Simulation summary

Rb3Mg2PbBi3 in Cmme; r2SCAN+rVV10; calculated E_gap 0.35 eV
VSe in P6₃/mmc; HSE; calculated E_gap 2.73 eV
Sr₃SbTe₂ in P6₃/mcm, spin polarization neglected; GGA-PBE; theoretical density 4.61 g/cm^3; cohesive energy 3.41 eV atom⁻¹; density of states at the Fermi level 0.36 per eV per atom
Hf₂Ni₂Sn in P3m1; r²SCAN; magnetic moment 0.00 μB/atom
BiThO₂F₃ in P2₁/m; r²SCAN; calculated E_gap 3.99 eV
Cs₂MnPdCl₆ in P4/mmm, transition: Néel; PBE force theorem, mean field; T_N (MFA, magnetic force theorem) 559 K
CsCuF₃ in Pbcn, compare: structure; GGA-PBE; volume per atom (PBE) 20.11 Å³ per atom; formation energy ΔEf at the Perdew–Burke–Ernzerhof level -2.055 eV atom⁻¹; maximum atomic magnetic moment (PBE) 0.69 Bohr magnetons
SrBiSb in I4/mmm; the learned potential PET-MAD, at its own relaxed structure and not DFT's; equilibrium volume predicted by a machine-learned interatomic potential 35.23 Å³ per atom; formation energy E_f from a purely MLIP-based relaxation -0.667 eV atom⁻¹; MLIP E_hull (MLIP-relaxed structure) 120 meV/atom